Calculated properties

CaNiSi2 (space group Cmcm) / DFT (r2SCAN) / intrinsic resistivity at 300 K 19.0 μΩ cm